Simulation summary

## NiSi(010) (clean surface, Pnma indexing, b = shortest axis), surface Ni atom (bonded to H and 4 Si, and to Al of the adsorbate; 0.1 Å above the adsorbate-free surface's top heavy atom) beside reacted AlHMe2 (split into CH4Al (on Ni and Si) and CH3 (on Si)), coverage 0.89 per nm²
RPBE ΔSCF on r2SCAN+rVV10 geometries results
remark: its lab check passed, but had no case like this; the thin slab distorts; the surface is metastable, as it has a lower form; other products may be lower
Ni 2p3/2 BE shift from the substrate signal: -0.25 eV